Simulation summary

DD-RSH-CAM run on 2H-WSe2 (P63/mmc), Sn on Se's site finished: shortest Sn–W bond length, q = +1 = 2.97 angstrom, Sn dopant offset from the lattice site at q = +1 = 0.65 angstrom, shortest Sn–W bond length, q = 0 = 2.91 angstrom, Sn dopant offset from the lattice site at q = 0 = 0.52 angstrom, shortest Sn–W bond length, q = -1 = 2.84 angstrom, Sn dopant offset from the lattice site at q = -1 = 0.44 angstrom